At the DFT-PBE level, the cubic NiAs2 (110) surface [#225] (8.3 Å film) shows a near-Fermi-level density of states (DOS, window half-width ≈ 0.2 eV) of 0.496 states/eV per atom.